{"compound": "lone cadmium atom on a free-standing one-layer GaSe membrane with one missing Se atom in the top face", "system": "where it lands from above, in a periodic sheet of 63 atoms", "method": "HSE06+rVV10 on r2SCAN+rVV10 geometries", "ε_HOMO relative to E_vac on the atom's side [eV]": -5.63, "lowest unoccupied level relative to vacuum on the atom side [eV]": -3.83}
{"compound": "single Y atom on freestanding monolayer 1H-MoTe2 with an O_Te substitutional defect in the upper face", "system": "where it lands from above, in a periodic sheet of 63 atoms", "method": "HSE06+rVV10 on r2SCAN+rVV10 geometries", "ε_HOMO relative to E_vac on the atom's side [eV]": -4.31, "lowest unoccupied level relative to vacuum on the atom side [eV]": -3.39}
{"compound": "single Sc atom on freestanding monolayer 1H-WS2 with an O_S substitutional defect in the upper face", "system": "where it lands from above, in a periodic sheet of 81 atoms", "method": "r2SCAN+rVV10", "ε_HOMO relative to E_vac on the atom's side [eV]": -3.91, "lowest unoccupied level relative to vacuum on the atom side [eV]": -3.54}